Simulation summary

We ran r2SCAN meta-GGA on the Σ11 (113)[1-10] symmetric tilt grain boundary in diamond-cubic Si and found that its minimum Si-Si distance is 2.33 Å.

When the (101) twin boundary in C54 TiSi2 (with a the shortest axis and c the longest) is calculated with r2SCAN meta-GGA, the shortest Si–Si interatomic distance is 2.50 Å, the closest Si-Ti approach is 2.52 Å and the shortest Ti–Ti interatomic distance is 3.14 Å.